Computed values

Within rev-vdW-DF2, the reaction CH2C(CH2)CH2O* → CH2C(CH)CH2O* + H* on Ru(10-15) is found to have a length of the breaking C-H bond in the transition state of 1.60 Å, a magnitude of the imaginary frequency at the transition state in the rigid-slab approximation of 842 cm⁻¹, a net Bader charge of the adsorbate at the transition state of -1.07 e and a zero-point vibrational energy correction to the forward reaction barrier of -0.22 eV.